| Formula | Symmetry | Method | Result |
|---|---|---|---|
| InLiGe2O6 | C2/c | r²SCAN + spin-orbit coupling | valence spin splitting 0.00 meV; valence spin splitting coefficient α 0.00 eV Å; conduction spin splitting 0.00 meV; conduction spin splitting coefficient α 0.00 eV Å |
| C11H17CdCl2N3 | P-1 | r²SCAN+rVV10 | field gradient Vzz (Cd) 6.37 ×10²¹ V/m²; field gradient's asymmetry (Cd) 0.58 |
| C10H10F6N2PPd | P-1 | r²SCAN+rVV10 | energy above hull 195 meV/atom; cohesive energy 4.82 eV/atom; density 2.30 g/cm³ |
| Zn2AgLa3 | P4/mmm | r2SCAN meta-GGA | nearest neighbours (La–Zn) 3.23 Å; nearest neighbours (La–Ag) 3.32 Å |